Zn2GeSiSb4 [I-4], (114) surface by DFT (r2SCAN) => surface energy per unit area 0.60 J m-2
ThCr2Si2-type Co<sub>2</sub>ScSi<sub>2</sub>, (001) surface, no spin by DFT (PBEsol) => surface energy per unit area 1.95 J m-2
cubic Y<sub>2</sub>NiZn intermetallic [Fm-3m, cubic], (111) surface, no spin by DFT (r2SCAN) => surface energy per unit area 1.13 J m-2
trigonal Pt<sub>2</sub>TiO<sub>6</sub> (platinum titanium oxide) [P-31m, trigonal], (10-11) surface by DFT (r2SCAN) => surface energy per unit area 1.56 J m-2
rhombohedral RhRu<sub>3</sub>Sb<sub>9</sub>Te<sub>3</sub> [R3, rhombohedral], (13-41) surface by DFT (r2SCAN) (remark: may be polar) => surface energy per unit area 0.97 J m-2
TlCo2Te2 [Cmmm], (131) surface by DFT (r2SCAN) => surface energy per unit area 0.23 J m-2
rhombohedral CuNbO<sub>3</sub> (copper niobium oxide) [R-3c, rhombohedral], (01-18) surface by DFT (r2SCAN) => surface energy per unit area 0.88 J m-2
TlSbSiO5 [R-3], (0001) surface, another cut by r2SCAN+rVV10 => surface energy per unit area 0.14 J m-2
monoclinic Ge<sub>3</sub>Te<sub>5</sub>S [Cc, monoclinic], (021) surface by DFT (r2SCAN) => surface energy per unit area 0.20 J m-2
orthorhombic Ge<sub>2</sub>As<sub>2</sub>S<sub>7</sub> [Fdd2, orthorhombic], (111) surface by DFT (r2SCAN) => surface energy per unit area 0.13 J m-2
orthorhombic MgFeRhO<sub>4</sub> (magnesium iron rhodium oxide) [Imma, orthorhombic], (001) surface by r2SCAN+U (remark: may be polar) => surface energy per unit area 1.58 J m-2
monoclinic Na<sub>4</sub>CaBi<sub>2</sub> intermetallic [P2<sub>1</sub>/m, monoclinic], (11-1) surface by r2SCAN+rVV10 => surface energy per unit area 0.41 J m-2
rhombohedral Cd<sub>5</sub>Bi<sub>2</sub> intermetallic [R-3m, rhombohedral], (10-11) surface by r2SCAN+D4 => surface energy per unit area 0.40 J m-2
tetragonal NiCuAl<sub>4</sub> intermetallic [P4/mmm, tetragonal], (112) surface, no spin by DFT (r2SCAN) => surface energy per unit area 1.55 J m-2
Bi2Mo3Te3 [C2/m], (101) surface by r2SCAN+rVV10 => surface energy per unit area 0.30 J m-2
tetragonal Sc<sub>4</sub>HO<sub>2</sub> [P-42m, tetragonal], (111) surface by r2SCAN+rVV10 => surface energy per unit area 0.89 J m-2
orthorhombic BiReO<sub>4</sub> (bismuth rhenium oxide) [Cmcm, orthorhombic], (100) surface by DFT (r2SCAN) => surface energy per unit area 1.07 J m-2
tetragonal ordered In<sub>0.2</sub>Al<sub>0.8</sub>As [I-4, tetragonal], (130) surface by r2SCAN+rVV10 => surface energy per unit area 1.07 J m-2
SiP4Se2 [P-1], (10-1) surface by r2SCAN+rVV10 (remark: perhaps lowered by a distortion) => surface energy per unit area 0.63 J m-2
monoclinic Bi<sub>3</sub>Ti<sub>3</sub>O<sub>11</sub> (bismuth titanium oxide) [P2/c, monoclinic], (100) surface by DFT (r2SCAN) => surface energy per unit area 0.73 J m-2
tetragonal Tc<sub>5</sub>Si<sub>3</sub> (technetium silicide) [I4/mcm, tetragonal], (321) surface by DFT (PBEsol) => surface energy per unit area 2.58 J m-2
monoclinic Rb<sub>3</sub>ReO<sub>5</sub> (rubidium rhenium oxide) [P2<sub>1</sub>, monoclinic], (010) surface by DFT (r2SCAN) => surface energy per unit area 0.27 J m-2
orthorhombic BaAg<sub>2</sub>P<sub>4</sub> (barium silver phosphide) [Fddd, orthorhombic], (113) surface by r2SCAN+rVV10 => surface energy per unit area 0.78 J m-2
ScOs2Ga [Fm-3m], (111) surface by DFT (r2SCAN) => surface energy per unit area 1.63 J m-2